{"compound": "GeSi3O8", "space_group": "P2/m", "method": "GGA-PBEsol", "hole mass (harmonic mean over directions) [m_e]": 1.259}
{"compound": "trigonal Al2AsSb", "space_group": "P3m1, trigonal", "method": "WC", "hole mass (harmonic mean over directions) [m_e]": 0.224}
{"compound": "rhombohedral YSc2Al2N5", "space_group": "R-3m, rhombohedral", "method": "GGA-PBEsol", "hole mass (harmonic mean over directions) [m_e]": 0.442}
{"compound": "monoclinic HfGeSi2O8", "space_group": "P2, monoclinic", "system": "lattice parameters set to HfSnSi2O8 values", "method": "r²SCAN", "hole mass (harmonic mean over directions) [m_e]": 2.515}
{"compound": "Ga5PAs4", "space_group": "R3m", "system": "+0.5% biaxial strain in the (0001) plane", "method": "TPSS", "hole mass (harmonic mean over directions) [m_e]": 0.113}
{"compound": "ScAlN2", "space_group": "P4/mmm", "system": "-1.6% biaxial strain in the (110) plane", "method": "WC", "hole mass (harmonic mean over directions) [m_e]": 0.265}
{"compound": "corundum-type chromium(III) oxide", "system": "(11-20) biaxial strain, ε∥ = +1%, ε⊥ = 0", "method": "GGA-PBEsol", "remark": "doubtful", "hole mass (harmonic mean over directions) [m_e]": 2.589}
{"compound": "Ca3SnI8", "space_group": "P3m1", "system": "+1% biaxial strain in the (0001) plane", "method": "DFT-LDA", "remark": "doubtful", "hole mass (harmonic mean over directions) [m_e]": 1.970}
{"compound": "YBiO4", "space_group": "I41/amd", "method": "r²SCAN", "remark": "doubtful", "hole mass (harmonic mean over directions) [m_e]": 1.865}
{"compound": "ferroelectric LiTaO3", "space_group": "R3c", "system": "+0.5% uniaxial strain along [11-20]", "method": "GGA-PBEsol", "remark": "doubtful", "hole mass (harmonic mean over directions) [m_e]": 2.872}
{"compound": "BaSrTi2O6", "space_group": "I4mm", "method": "mBJ", "remark": "doubtful", "hole mass (harmonic mean over directions) [m_e]": 1.468}
{"compound": "trigonal Al2PAs", "space_group": "P3m1, trigonal", "system": "ε_[0001] = +2%, uniaxial", "method": "DFT-LDA", "hole mass (harmonic mean over directions) [m_e]": 0.339, "energy relative to the unstrained cell [meV/atom]": 3.684, "uniaxial stress, positive in tension [GPa]": 2.800}